First-principles data

Compound  Space group  Theory  Optical birefringence at λ = 589 nm (provided ħω is below the direct bandgap)  Refractive index n at 589 nm (below the direct band gap)
lithium magnesium technetium nitride (LiMg2TcN4)  Pnma  r2SCAN with independent particles and HSE06's gap, at 589 nm  0.058  2.57